Calculated properties

We ran DFT (r2SCAN) on a Zn atom (neighbours O at 1.93, 1.95 and 1.96 Å; H at 1.73 Å; nearest metal Zn at 3.00 Å; 1.73 Å from the defect) at an O vacancy holding one H (charge -1; as H on metal; the missing O was bonded to 2 In and 2 Zn; nearest metals Zn at 2.0 Å, In at 2.0 Å, Zn at 2.2 Å, In at 2.4 Å and Zn at 3.1 Å) in non-crystalline In–Ga–Zn oxide with [In]:[Ga]:[Zn] = 5:1:6 (remark: not checked against measurements; a learned potential made the glass; it may ionize in a larger cell; metals trap two of the electrons, and in HSE06 such forms are almost never as stable as charge +1; without the cell's charged background, about 0.2 eV higher per unit of positive charge; with the core hole its sign may differ) and found that its initial-state Zn 1s binding-energy shift (relative to its element's mean in the defect-free film) is 0.38 eV and its initial-state Zn 1s binding-energy shift (relative to the same atom without the defect) is 0.35 eV.

When a Zn atom (bonded to 4 O; 2.51 Å from the defect) at interstitial H (charge -1; as a hydroxyl; nearest metals Ga at 2.4 Å, Zn at 2.5 Å, Zn at 2.6 Å, Zn at 2.6 Å and Ga at 2.7 Å) in amorphous Ga-Zn-O with Ga:Zn = 2:1 is calculated with DFT (r2SCAN) (remark: not checked against measurements; a learned potential made the glass; metals trap two of the electrons; includes a lasting rearrangement of the glass; without the cell's charged background, about 0.2 eV higher per unit of positive charge; with the core hole its sign may differ), the initial-state Zn 1s binding-energy shift (relative to its element's mean in the defect-free film) is 0.21 eV and the initial-state Zn 1s binding-energy shift (relative to the same atom without the defect) is 0.25 eV.

We ran DFT (r2SCAN) on a Zn atom (bonded to 4 O; 2.74 Å from the defect) at interstitial H (charge +1; as a hydroxyl; nearest metals Zn at 2.2 Å, Zn at 2.4 Å, Zn at 2.4 Å, Zn at 2.7 Å and In at 2.7 Å) in amorphous In-Zn oxide (In:Zn = 1:5) (remark: not checked against measurements; a learned potential made the glass; includes a lasting rearrangement of the glass; without the cell's charged background, about 0.2 eV higher per unit of positive charge; with the core hole its sign may differ) and found that its initial-state Zn 1s binding-energy shift (relative to its element's mean in the defect-free film) is 0.01 eV and its initial-state Zn 1s binding-energy shift (relative to the same atom without the defect) is 0.22 eV.

When a Zn atom (bonded to 4 O; 3.66 Å from the defect) at an O vacancy holding two H (charge +2; as one H on metal and a hydroxyl; the missing O was bonded to 2 Ga and 1 Zn; nearest metals Ga at 1.5 Å, Zn at 2.4 Å, Ga at 2.5 Å, Zn at 3.1 Å and Zn at 3.3 Å) in amorphous Ga-Zn-O with Ga:Zn = 1:1 is calculated with DFT (r2SCAN) (remark: not checked against measurements; a learned potential made the glass; without the cell's charged background, about 0.2 eV higher per unit of positive charge; with the core hole its sign may differ), the initial-state Zn 1s binding-energy shift (relative to its element's mean in the defect-free film) is 0.76 eV and the initial-state Zn 1s binding-energy shift (relative to the same atom without the defect) is 0.37 eV.

When a Zn atom (bonded to 4 O; 3.46 Å from the defect) at an O vacancy holding one H (charge +1; as H on metal; the missing O was bonded to 1 In and 2 Zn; nearest metals Zn at 1.7 Å, Zn at 1.7 Å, Zn at 2.8 Å, In at 3.0 Å and In at 3.3 Å) in non-crystalline In–Ga–Zn oxide with [In]:[Ga]:[Zn] = 1:1:4 is calculated with DFT (r2SCAN) (remark: not checked against measurements; a learned potential made the glass; includes a lasting rearrangement of the glass; without the cell's charged background, about 0.2 eV higher per unit of positive charge; with the core hole its sign may differ), the initial-state Zn 1s binding-energy shift (relative to its element's mean in the defect-free film) is -0.68 eV and the initial-state Zn 1s binding-energy shift (relative to the same atom without the defect) is -0.20 eV.

When a Zn atom (bonded to 5 O; 2.71 Å from the defect) at interstitial H (charge +1; as a hydroxyl; nearest metals Zn at 2.3 Å, Zn at 2.4 Å, Ga at 2.6 Å, Zn at 2.7 Å and Zn at 3.1 Å) in amorphous Ga-Zn-O with Ga:Zn = 1:2 is calculated with DFT (r2SCAN) (remark: not checked against measurements; a learned potential made the glass; includes a lasting rearrangement of the glass; without the cell's charged background, about 0.2 eV higher per unit of positive charge; with the core hole its sign may differ), the initial-state Zn 1s binding-energy shift (relative to its element's mean in the defect-free film) is -0.23 eV and the initial-state Zn 1s binding-energy shift (relative to the same atom without the defect) is 0.01 eV.

When a Zn atom (bonded to 4 O; to 5 O without the defect; 3.66 Å from the defect) at an O vacancy (charge 0; the missing O was bonded to 3 Ga; nearest metals Ga at 1.6 Å, Ga at 1.6 Å, Ga at 2.9 Å, Zn at 3.7 Å and Ga at 3.7 Å) in amorphous Ga-Zn-O with Ga:Zn = 5:1 is calculated with DFT (r2SCAN) (remark: not checked against measurements; a learned potential made the glass; with the core hole its sign may differ), the initial-state Zn 1s binding-energy shift (relative to its element's mean in the defect-free film) is 0.17 eV and the initial-state Zn 1s binding-energy shift (relative to the same atom without the defect) is -0.02 eV.

We ran DFT (r2SCAN) on a Zn atom (bonded to 4 O; 3.36 Å from the defect) at an O vacancy with one H 4.0 Å away (charge -1; as H on metal; the missing O was bonded to 2 In and 1 Ga; the metals nearest to the vacant site are Zn at 1.7 Å, In at 2.0 Å, In at 2.5 Å, Zn at 3.0 Å and Ga at 3.5 Å) in amorphous InGaZnO4 (cooled at 270 K/ps) (remark: not checked against measurements; a learned potential made the glass; it may ionize in a larger cell; metals trap two of the electrons, and in HSE06 such forms are almost never as stable as charge +1; without the cell's charged background, about 0.2 eV higher per unit of positive charge; with the core hole its sign may differ) and found that its initial-state Zn 1s binding-energy shift (relative to its element's mean in the defect-free film) is -0.29 eV and its initial-state Zn 1s binding-energy shift (relative to the same atom without the defect) is -0.10 eV.

We ran DFT (r2SCAN) on a Zn atom (bonded to 4 O; 3.83 Å from the defect) at an O vacancy (charge +2; the missing O was bonded to 1 In, 1 Ga and 2 Zn; nearest metals Zn at 2.1 Å, Zn at 2.3 Å, In at 2.4 Å, Ga at 2.4 Å and Zn at 3.3 Å) in non-crystalline In–Ga–Zn oxide with [In]:[Ga]:[Zn] = 2:1:3 (remark: not checked against measurements; a learned potential made the glass; without the cell's charged background, about 0.2 eV higher per unit of positive charge; with the core hole its sign may differ) and found that its initial-state Zn 1s binding-energy shift (relative to its element's mean in the defect-free film) is 0.42 eV and its initial-state Zn 1s binding-energy shift (relative to the same atom without the defect) is 0.16 eV.

We ran DFT (r2SCAN) on a Zn atom (bonded to 4 O; 2.52 Å from the defect) at interstitial H (charge +1; as a hydroxyl; nearest metals Zn at 2.4 Å, Ga at 2.5 Å, Zn at 2.5 Å, In at 2.9 Å and In at 3.1 Å) in amorphous In-Ga-Zn oxide (In:Ga:Zn = 3:2:1) (remark: not checked against measurements; a learned potential made the glass; without the cell's charged background, about 0.2 eV higher per unit of positive charge; with the core hole its sign may differ) and found that its initial-state Zn 1s binding-energy shift (relative to its element's mean in the defect-free film) is -0.17 eV and its initial-state Zn 1s binding-energy shift (relative to the same atom without the defect) is 0.02 eV.

When a Zn atom (bonded to 4 O; 2.64 Å from the defect) at two interstitial H from a split H2 (charge 0; as one H on metal and a hydroxyl; the metals nearest to either H are Zn at 1.6 Å, Zn at 2.4 Å, In at 2.5 Å, Zn at 2.6 Å and In at 2.7 Å) in amorphous In-Zn-O with In:Zn = 2:1 is calculated with DFT (r2SCAN) (remark: not checked against measurements; a learned potential made the glass; with the core hole its sign may differ), the initial-state Zn 1s binding-energy shift (relative to its element's mean in the defect-free film) is 0.16 eV and the initial-state Zn 1s binding-energy shift (relative to the same atom without the defect) is 0.00 eV.

When a Zn atom (bonded to 4 O; 3.37 Å from the defect) at an O vacancy (charge 0; the missing O was bonded to 1 Ga and 2 Zn; nearest metals Zn at 1.3 Å, Ga at 1.6 Å, Ga at 2.8 Å, Zn at 2.9 Å and Zn at 3.4 Å) in non-crystalline In–Ga–Zn oxide with [In]:[Ga]:[Zn] = 1:3:6 is calculated with DFT (r2SCAN) (remark: not checked against measurements; a learned potential made the glass; with the core hole its sign may differ), the initial-state Zn 1s binding-energy shift (relative to its element's mean in the defect-free film) is -0.02 eV and the initial-state Zn 1s binding-energy shift (relative to the same atom without the defect) is 0.22 eV.

We ran DFT (r2SCAN) on a Zn atom (bonded to 4 O; 2.38 Å from the defect) at an O vacancy holding two H (charge +2; as one H on metal and a hydroxyl; the missing O was bonded to 3 In and 1 Zn; nearest metals In at 2.1 Å, In at 2.2 Å, Zn at 2.7 Å, In at 2.7 Å and Zn at 2.9 Å) in non-crystalline In–Ga–Zn oxide with [In]:[Ga]:[Zn] = 3:1:1 (remark: not checked against measurements; a learned potential made the glass; without the cell's charged background, about 0.2 eV higher per unit of positive charge; with the core hole its sign may differ) and found that its initial-state Zn 1s binding-energy shift (relative to its element's mean in the defect-free film) is 0.37 eV and its initial-state Zn 1s binding-energy shift (relative to the same atom without the defect) is 0.23 eV.

We ran DFT (r2SCAN) on a Zn atom (bonded to 3 O; to 4 O without the defect; 1.99 Å from the defect) at an O vacancy (charge 0; the missing O was bonded to 1 In, 1 Ga and 1 Zn; nearest metals Ga at 1.6 Å, In at 1.6 Å, Zn at 2.0 Å, In at 3.3 Å and Zn at 3.4 Å) in non-crystalline In–Ga–Zn oxide with [In]:[Ga]:[Zn] = 2:1:2 (remark: not checked against measurements; a learned potential made the glass; with the core hole its sign may differ) and found that its initial-state Zn 1s binding-energy shift (relative to its element's mean in the defect-free film) is 1.00 eV and its initial-state Zn 1s binding-energy shift (relative to the same atom without the defect) is 1.11 eV.

We ran DFT (r2SCAN) on a Zn atom (bonded to 4 O; 3.74 Å from the defect) at an O vacancy (charge +2; the missing O was bonded to 1 In and 2 Zn; nearest metals Zn at 2.0 Å, In at 2.1 Å, Zn at 2.4 Å, Zn at 3.4 Å and Zn at 3.4 Å) in amorphous In-Zn-O with In:Zn = 1:1 (remark: not checked against measurements; a learned potential made the glass; includes a lasting rearrangement of the glass; without the cell's charged background, about 0.2 eV higher per unit of positive charge; with the core hole its sign may differ) and found that its initial-state Zn 1s binding-energy shift (relative to its element's mean in the defect-free film) is 0.20 eV and its initial-state Zn 1s binding-energy shift (relative to the same atom without the defect) is 0.13 eV.

When a Zn atom (bonded to 4 O; 3.19 Å from the defect) at interstitial H (charge -1; as H on metal; nearest metals Zn at 1.7 Å, Zn at 1.7 Å, Ga at 2.9 Å, Zn at 3.2 Å and Zn at 3.2 Å) in amorphous Ga-Zn-O with Ga:Zn = 1:5 is calculated with DFT (r2SCAN) (remark: not checked against measurements; a learned potential made the glass; usually not the lowest form at this charge; without the cell's charged background, about 0.2 eV higher per unit of positive charge; with the core hole its sign may differ), the initial-state Zn 1s binding-energy shift (relative to its element's mean in the defect-free film) is -0.54 eV and the initial-state Zn 1s binding-energy shift (relative to the same atom without the defect) is -0.17 eV.